Simulation summary

gas-phase ion-pair formation e⁻ + EtCHO → C2H5⁺ + HCO⁻ + e⁻, parent molecule: propanal
functional: ωB97M-V//ωB97X-D3(BJ)
remark: not checked against measurements
minimum energy thermochemically required for the reaction at 0 K: 11.18 eV

ionizing collision of an electron with a free TiO(OH)$_{2}$ molecule producing Ti(OH)$_{2}$ + O⁺ + 2e
functional: ωB97M-V//ωB97X-D3(BJ)
remark: not checked against measurements
minimum energy thermochemically required for the reaction at 0 K: 20.42 eV

the gas-phase dissociative electron attachment e⁻ + TaO(NH2) → Ta(NH2)⁻ + O
functional: r²SCAN-D4//ωB97X-D3(BJ)
remark: not checked against measurements
minimum energy thermochemically required for the reaction at 0 K: 7.93 eV

gas-phase ion-pair formation e⁻ + Pt(MeCp)Me2 → PtMe2⁺ + MeCp⁻ + e⁻
functional: r²SCAN-D4//ωB97X-D3(BJ)
remark: not checked against measurements
minimum energy thermochemically required for the reaction at 0 K: 9.07 eV

the gas-phase dissociative electron attachment e⁻ + SnMe3(NHtBu) → SnMe3 + NHtBu⁻
functional: PBE0-D3(BJ)//ωB97X-D3(BJ)
remark: not checked against measurements
minimum energy thermochemically required for the reaction at 0 K: 2.31 eV

fragmentation of a free Zr(OH) molecule into Zr⁺ + OH⁻ by inelastic electron scattering
functional: PBE0-D3(BJ)//ωB97X-D3(BJ)
remark: not checked against measurements; an atom's spin-orbit lowering may be too small
minimum energy thermochemically required for the reaction at 0 K: 9.89 eV

gas-phase dissociative electron attachment e⁻ + SeCl(NEtMe) → Se(NEtMe)⁻ + Cl
functional: PBE0-D3(BJ)//ωB97X-D3(BJ)
remark: not checked against measurements
minimum energy thermochemically required for the reaction at 0 K: 1.23 eV

gas-phase dissociative ionization e⁻ + SiMe(OMe)2 → Si(OMe)2 + CH3⁺ + 2 e⁻
functional: r²SCAN-D4//ωB97X-D3(BJ)
remark: not checked against measurements
minimum energy thermochemically required for the reaction at 0 K: 11.94 eV